With r²SCAN+rVV10, we obtain for the band of the O-H stretch of OH bonded to Hf (the 3rd highest in wavenumber of 3 such; one mode per cell) at the reacting site before the step Hf-O-H* + Ti(OMe)4 → Hf-O-Ti(OMe)3* + MeOH (earlier: HfCl4 binds at O-H and loses Cl as HCl, then H2O replaces the grafted group's Cl with OH, releasing HCl (three times)) on Q³ α-cristobalite SiO2(101) surface (4.9 SiOH nm⁻²) (cell covering 1.6 square nanometres) (remark: not checked against measurements) an IR band intensity per simulation cell (electric field along the surface normal) of 20 km/mol.